formula, case, theory, remark, ¹⁷O quadrupole coupling constant (C_Q) [MHz], ηQ
amorphous In-Ga-Zn oxide (In:Ga:Zn = 3:1:2), "O atom (neighbours Ga at 1.82 Å (which has 4 O), In at 2.11 Å (5 O), Zn at 2.18 Å (4 O), In at 2.22 Å (6 O); 1.58 Å from the defect) at an O vacancy (charge +2; the missing O was bonded to 1 In, 2 Ga and 1 Zn; nearest metals Zn at 2.0 Å, In at 2.1 Å, Ga at 2.2 Å, Ga at 2.3 Å and In at 3.7 Å)", r²SCAN, such values missed their lab check; a learned potential made the glass; includes a lasting rearrangement of the glass, 1.97, 0.23
amorphous In-Ga-Zn oxide (In:Ga:Zn = 4:2:3), "O atom (bonded to 1 In, 1 Ga and 2 Zn at 1.85 to 2.33 Å), defect-free, quenched sample 3", r²SCAN, such values missed their lab check; a learned potential made the glass, 2.09, 0.37